We ran HSE06 on r2SCAN geometries on an O atom (bonded to 3 Ga; 2.73 Å from the defect) at an O vacancy holding two H (charge 0; as two H on metals; the missing O was bonded to 3 Ga; nearest metals Ga at 1.7 Å, Ga at 2.1 Å, Ga at 2.9 Å, Ga at 3.2 Å and Ga at 3.5 Å) in amorphous Ga₂O₃ (a-Ga₂O₃) (remark: such values missed their lab check; a learned potential made the glass) and found that its ¹⁷O quadrupole coupling constant (C_Q) is 6.47 MHz.